Simulation summary

With PBEsol, we obtain for Pd₃Ir in C2/c a cell volume per atom of 14.3 Å³/atom.
Calculations on K₂ZnF₂Cl₂ in I4/mmm with PBEsol yield a cell volume per atom of 22.5 Å³/atom.